First-principles data

crystal	space group	theory	result
ScHfPt₄Ga₂	#187	DFT-r2SCAN	average Bader volume per Sc atom 10.3 Å3; average Bader volume per Hf atom 13.1 Å3; average Bader volume per Pt atom 21.7 Å3; average Bader volume per Ga atom 12.9 Å3
Ca₂Au₂Sb	#71	r2SCAN+rVV10	average Bader volume per Ca atom 14.1 Å3; average Bader volume per Au atom 30.0 Å3; average Bader volume per Sb atom 33.3 Å3
ScMo4	I4/m	DFT-r2SCAN	average Bader volume per Sc atom 10.3 Å3; average Bader volume per Mo atom 18.0 Å3
Fr₈CmO₆	#2	r2SCAN+rVV10	average Bader volume per Fr atom 41.1 Å3; mean Bader volume per curium atom 16.7 Å3; average Bader volume per O atom 16.9 Å3
TiV₂Al₃	#65	DFT-r2SCAN	average Bader volume per Ti atom 12.1 Å3; average Bader volume per V atom 14.3 Å3; average Bader volume per Al atom 16.8 Å3
Sr₃YFeO₆	#167	r2SCAN+U	average Bader volume per Sr atom 16.4 Å3; average Bader volume per Fe atom 7.6 Å3; average Bader volume per Y atom 13.0 Å3; average Bader volume per O atom 14.6 Å3
YCu₂Te₃	#12	r2SCAN+rVV10	average Bader volume per Y atom 15.8 Å3; average Bader volume per Cu atom 15.5 Å3; average Bader volume per Te atom 38.0 Å3
Ba5Si2N6	C2/c	DFT-r2SCAN	average Bader volume per Ba atom 26.0 Å3; average Bader volume per Si atom 3.8 Å3; average Bader volume per N atom 18.8 Å3
Y3Cu4P4O2	I4/mmm	DFT-r2SCAN	average Bader volume per Y atom 13.7 Å3; average Bader volume per Cu atom 12.4 Å3; average Bader volume per P atom 20.4 Å3; average Bader volume per O atom 12.7 Å3
FeCoAs₆	#12	DFT-r2SCAN	average Bader volume per Fe atom 11.2 Å3; average Bader volume per Co atom 11.5 Å3; average Bader volume per As atom 19.6 Å3
La₃CoBi	#65	r2SCAN+rVV10	average Bader volume per La atom 26.2 Å3; average Bader volume per Co atom 21.2 Å3; average Bader volume per Bi atom 45.5 Å3
RhPoCl	#12	r2SCAN+rVV10	average Bader volume per Rh atom 17.5 Å3; average Bader volume per Po atom 30.5 Å3; average Bader volume per Cl atom 24.5 Å3
Co₂Ir	#12	DFT-r2SCAN	average Bader volume per Co atom 10.2 Å3; average Bader volume per Ir atom 16.6 Å3
LaRhPdGa₂	#119	DFT-r2SCAN	average Bader volume per La atom 22.0 Å3; average Bader volume per Rh atom 20.6 Å3; average Bader volume per Pd atom 20.0 Å3; average Bader volume per Ga atom 16.5 Å3
Sc2Pd2Ga	Immm	DFT-r2SCAN	average Bader volume per Sc atom 11.7 Å3; average Bader volume per Pd atom 23.7 Å3; average Bader volume per Ga atom 19.7 Å3
Y₁₀IrAl₃	#194	DFT-r2SCAN	average Bader volume per Y atom 22.9 Å3; average Bader volume per Ir atom 38.7 Å3; average Bader volume per Al atom 37.0 Å3